Formula & Space group & Functional & Plasma frequency [eV] & Rms Fermi velocity [×10⁵ m/s] & Resistivity times mean free path [×10⁻¹⁶ Ω m²] & Lowest plasma frequency [eV] & Highest plasma frequency [eV] & Resistivity times mean free path along best axis [×10⁻¹⁶ Ω m²] \\
\hline
Cu1 Hf1 Si1 & I4/mmm & r2SCAN & 4.40 & 6.33 & 16.6 & 4.17 & 4.51 & 15.7 \\